- amorphous phase of Hf₂Si₂O₅N₂, reaction Si-O + H2O → Si-OH + H-O of one molecule with one Si-O bond, attack on Si bonded to 3 O and 1 N at one representative 1.7 Å bond, displacing O bonded to 2 Si and 1 Hf at 121° and 127° to the breaking bond: transition-state theory on r2SCAN+rVV10 (remark: not checked against measurements; a learned potential made the glass; other bonds change too; may be several orders of magnitude too high; the search is unsure in glasses with a metal; no tunnelling or back reaction) log10(r/s⁻¹) for the per-bond rate r at 25 °C and an equilibrium gas pressure of 1 bar -30.6
- a-Si:H with 10 at.% H (H₁₂Si₁₀₈ model), reaction Si-Si + H2 → Si-H + H-Si of one molecule with one Si-Si bond, selected typical bond: 2.36 Å, target Si coordination: 4 Si, leaving Si coordination: 4 Si, angles to the bond at the leaving atom: 88°, 102°, 111°: transition-state theory on r2SCAN+rVV10 (remark: not checked against measurements; a learned potential made the glass; other bonds change too; some cells of the glass have a lower form; may be several orders of magnitude too high; no tunnelling or back reaction) log10(r/s⁻¹) for the per-bond rate r at 25 °C and an equilibrium gas pressure of 1 bar -26.3
- hydrogenated amorphous silicon nitride (SiN:H) with 20% H (modelled as Si44N62H26), reaction Si-H + NH3 → Si-NH2 + H2 of one molecule with one Si-H bond, at one 1.48 Å bond picked as typical, with the attacked Si bonded to H at 1.48, N at 1.73, N at 1.74 and N at 1.81 Å, and the leaving H to 1 Si: transition-state theory on r2SCAN+rVV10 (remark: not checked against measurements; the glass is a bond-switching model; may be several orders of magnitude too high; includes a lasting rearrangement of the glass; no tunnelling or back reaction) log10(r/s⁻¹) for the per-bond rate r at 25 °C and an equilibrium gas pressure of 1 bar -25.1